DFT results

HSE06 run on MoNb3 (P4/mmm), neutral niobium vacancy (next to 4 Mo and 4 Nb), 32-atom host supercell finished: DOS within ~0.4 eV of EF = 0.867 states/eV per atom